Calculated properties

Ga5N3Se2S [Pmm2] was studied in GGA-PBEsol, where its mixing energy relative to Ga5N3Se3 and Ga5N3S3 in the Pmm2 structure equals 15.68 meV atom⁻¹.